{"formula": "reconstructed m-HfO2(001) (initially bare) with 0.9 per nm² of O→2 Cl substitutions", "case": "recoil ejection of Cl from the surface, outward normal impulse on an outermost chlorine atom bound to 1 surface hafnium atom, recoil energy 6.837 eV, one trajectory in a 1.06 nm² simulation cell at 0 K", "xc": "r²SCAN molecular dynamics", "remark": "the fragment may still share charge with the slab where its flight was stopped", "max. Cl restoring force [eV/Å]": 2.41, "height of the Cl atom above its initial position when the force peaks [Å]": 0.79, "trajectory angle to the surface normal upon detachment of the chlorine [°]": 17, "tangential kinetic energy of the chlorine atom as it breaks free of the surface [eV]": 0.16, "Ek(slab) when the Cl gets clear of the surface [eV]": 0.18, "maximum atomic displacement in the slab as the Cl atom clears the surface [Å]": 0.49}
{"formula": "initially bare Ge(100), with buckled dimers (p(2×2)), then modified (added Cl: 6.3 per nm²)", "case": "recoil ejection of Cl from the surface, kick along the outward normal to the Cl atom, which has 1 Cl-Ge bond to the surface and is outermost, 1.28 nm² cell at 0 K, one trajectory after a recoil of 4.026 eV", "xc": "r²SCAN molecular dynamics", "max. Cl restoring force [eV/Å]": 2.43, "height of the Cl atom above its initial position when the force peaks [Å]": 0.58, "trajectory angle to the surface normal upon detachment of the chlorine [°]": 24, "tangential kinetic energy of the chlorine atom as it breaks free of the surface [eV]": 0.06, "Ek(slab) when the Cl gets clear of the surface [eV]": 0.19, "maximum atomic displacement in the slab as the Cl atom clears the surface [Å]": 0.48}